r²SCAN+rVV10 run on CeAcUS₆ in No. 163 finished: E_VBM − E_VBM(opposite spin) = 0.50 eV, opposite-spin conduction band edge above the CBM = 0.01 eV
r2SCAN run on Hf₃Pd₁₂Bi in No. 123 finished: Hf 5d electron count per atom (filled states) = 2.7, band center ε_5d − E_F of occupied Hf states = -3.70 eV, Pd 4d electron count per atom (filled states) = 9.3, band center ε_4d − E_F of occupied Pd states = -3.53 eV, Bi 6s electron count per atom (filled states) = 1.7, band center ε_6s − E_F of occupied Bi states = -11.52 eV
r2SCAN run on Sr₂Ga₃Si₂ in No. 12 finished: ε″ (interband, 3 eV) = 17, ε″ (interband, 5 eV) = 6.2
r²SCAN shifted to the HSE06 gap run on Zn₂MnS₃ in No. 9 finished: direct absorption onset at α = 1 μm⁻¹ = 3.51 eV, calculated absorption threshold measured from the band-gap energy = 0.05 eV, direct absorption onset at α = 10 μm⁻¹ = 3.93 eV, direct absorption coefficient at 589 nm = 0.00 per μm, limiting efficiency of a 0.5-micrometre-thick solar cell based on the direct absorption spectrum = 1.2 %
r2SCAN run on LiGdOS in P4/nmm finished: valence-band separation E_v1 − E_v2 within the VBM spin channel = 0.00 eV
r2SCAN run on Sr₂Ga₃Ge in No. 69 finished: calculated E_g = 0.00 eV
r²SCAN+U run on marokite-type Mn₃O₄ finished: mean atoms-in-molecules (AIM) basin volume for Mn = 8.5 Å3, mean atoms-in-molecules (AIM) basin volume for O = 11.5 Å3
r2SCAN run on Ti₄CoAu in No. 123 finished: local magnetic moment on Co = 1.22 μ_B
r2SCAN run on CaMg₃Rh in No. 11 finished: g(E_F) = 0.44 per eV per atom
r²SCAN+rVV10 shifted to the HSE06 gap run on C₁₆H₁₂AgClN₂O₄S in No. 2 finished: n_∞ = 1.83, electronic part of the relative permittivity (ε_el) = 3.35, real part of the complex refractive index at 589 nm = 1.89, Δn (long-wavelength limit) = 0.239, birefringence at 589 nm = 0.283, constringence = 20
r2SCAN run on Ti₈AgZn₃ in No. 123 finished: real dielectric function ε_1(633 nm) = 0.60, imaginary part of the dielectric function at 633 nm = 33
HSE06 run on Rb2ThRe2N6 in C2/m finished: calculated E_g = 2.14 eV
r²SCAN with spin–orbit coupling run on C₁₁H₁₀O₄ in No. 2 finished: valence-band spin splitting = 0.00 meV, VB spin-splitting coefficient α = 0.00 eV Å, conduction-band spin splitting Δ_c = 0.00 meV, SOC-induced spin-splitting parameter α (conduction band) = 0.00 eV Å
r²SCAN+rVV10 run on Tl₂Cr₂TeSe₆ in No. 12 finished: volume magnetization μ_0M = 0.24 T
r2SCAN run on VPd₅Au₂ in No. 139 finished: incompressibility = 176 GPa
r2SCAN run on Ag₂IF·H₂O in No. 4 finished: non-SOC r2SCAN band gap = 1.53 eV
r2SCAN run on Rh₆In₂C in No. 225 (remark: metallic, and in good metals electrons carry most of the heat) finished: B/G = 2.57, longitudinal speed of sound = 5.51 km/s, shear sound velocity = 2.79 km/s, mean acoustic wave velocity = 3.13 km/s, T_Debye = 385 K, minimum lattice thermal conductivity = 1.1 W/(m·K)
r2SCAN run on CoRhIr2 in I-4m2 finished: closest Co–Ir contact distance = 2.66 Å, closest Co–Rh contact distance = 2.66 Å, closest Rh–Ir contact distance = 2.66 Å
r²SCAN+rVV10 run on TlPaOBr4 in C2/m finished: ΔE_hull = 0.0 meV atom⁻¹, cohesive energy E_c = 4.49 eV/atom, ρ = 6.05 g/cm^3, formation energy with SOC = -1.903 eV/atom
r2SCAN run on Ag₂BiPuSe₄ in No. 10 finished: mean atoms-in-molecules (AIM) basin volume for Ag = 20.1 Å3, mean atoms-in-molecules (AIM) basin volume for Bi = 23.6 Å3, mean atoms-in-molecules (AIM) basin volume for Pu = 21.6 Å3, mean atoms-in-molecules (AIM) basin volume for Se = 28.5 Å3
r²SCAN+rVV10 run on C15H6BrF4N in P-1 finished: electron DOS effective mass = 5.6 m0, N_c at 300 K = 3.3e+20 per cm³, gap to the next-higher conduction band = 0.18 eV, hole eff. mass = 3.2 m0, m*_DOS,h = 6.0 m0, VB effective density of states at 300 K = 3.7e+20 per cm³
r2SCAN run on AgCrZrS₄ in No. 3 finished: electron effective mass m* = 1.10 m0
r2SCAN run on ZrCu6Si2 in P4/mmm finished: dip position in the reflection spectrum = 570 nm, dip reflectivity R_dip = 47 %
r2SCAN run on Y₄C₂SbS in No. 187 finished: ω_p = 3.13 eV, root mean square (RMS) electron velocity on the Fermi surface = 7.08 ×10⁵ m/s, interconnect figure of merit ρλ = 41.4 ×10⁻¹⁶ Ω m², min. plasma freq. = 0.64 eV, ħω_p (max) = 3.81 eV, ρ_0λ along the best axis = 28.7 ×10⁻¹⁶ Ω m²
r²SCAN+rVV10 run on Rb₄SiSe₄ in No. 137 finished: basal-plane hole effective mass = 6.8 m0, c-axis hole mass m_h,c = 16 m0
r2SCAN run on Hf₂NbGe₂ in No. 127 finished: Fermi-level DOS projected onto Hf 5d orbitals (per eV per Hf atom) = 0.41, Fermi-level DOS projected onto Nb 4d orbitals (per eV per Nb atom) = 0.75, Fermi-level DOS projected onto Ge 4s orbitals (per eV per Ge atom) = 0.004, Fermi-level DOS projected onto Ge 4p orbitals (per eV per Ge atom) = 0.063
r2SCAN run on BaRuGa3 in Cm finished: ω_p = 1.16 eV, root mean square (RMS) electron velocity on the Fermi surface = 2.96 ×10⁵ m/s, interconnect figure of merit ρλ = 125 ×10⁻¹⁶ Ω m², min. plasma freq. = 0.61 eV, ħω_p (max) = 1.49 eV, ρ_0λ along the best axis = 72.8 ×10⁻¹⁶ Ω m²
r2SCAN run on Y₂Au₂Sn in No. 136 finished: Y 4d electron count per atom (filled states) = 2.1, band center ε_4d − E_F of occupied Y states = -2.76 eV, Au 5d electron count per atom (filled states) = 9.6, band center ε_5d − E_F of occupied Au states = -5.28 eV, Sn 5s electron count per atom (filled states) = 1.5, band center ε_5s − E_F of occupied Sn states = -7.48 eV
r2SCAN run on BaFe2Si2 in I4/mmm finished: ω_p = 1.52 eV, root mean square (RMS) electron velocity on the Fermi surface = 2.24 ×10⁵ m/s, interconnect figure of merit ρλ = 50.2 ×10⁻¹⁶ Ω m², min. plasma freq. = 0.83 eV, ħω_p (max) = 1.76 eV, ρ_0λ along the best axis = 36.5 ×10⁻¹⁶ Ω m²
r²SCAN+rVV10 run on NaLiHgBr₄ in No. 74 finished: calculated smallest direct gap including spin–orbit coupling (SOC) = 2.06 eV
r²SCAN with spin–orbit coupling run on khibinskite (K₂ZrSi₂O₇) finished: electronic band gap at the r2SCAN+SOC level = 5.33 eV
r2SCAN run on YPt₂In₂ in No. 129 finished: calculated electronic band gap E_g with SOC included = 0.00 eV